Simulation summary

compound	symmetry	case	method	result
Mn₂SnPb₃	Fmm2, no. 42	-	PBEsol+DMFT	calculated band-gap energy 0.00 eV
Bi₃Sb₅P₆Se₂	Cm, no. 8	-	PET-OMat-S (machine-learned potential)	vt (polycrystal) 1.651 km s⁻¹; θD^el 184.8 K
Ni₅Cu₇	P3m1, no. 156	Mn dopant on a Cu site (site 6 of 7), 4.76% Mn substitution	DFT-PBEsol	average DOS within approximately ±0.4 eV of the Fermi level 0.952 states/eV per atom; spin polarization around the Fermi energy -35.59 %; total spin magnetic moment of the cell 9.184 Bohr magnetons; maximum spin magnetic moment on a single atom 3.339 Bohr magnetons
WNi₂	Immm, no. 71	-	DFT-HSE06	calculated band-gap energy 0.00 eV